Task: estimate the DFT (PBEsol) result for cubic TiCo₄Cu in F-43m (in the unit cell of TiCo₄Pt) (remark: doubtful).
Answer: total magnetic moment per atom 0.73 μB/atom